Simulation summary

PBE+D3 predicts that Sr2HgGa2O6 (space group R-3m) (remark: doubtful: it includes the strain energy of another functional's geometry) has an E_form of -1.70 eV atom⁻¹.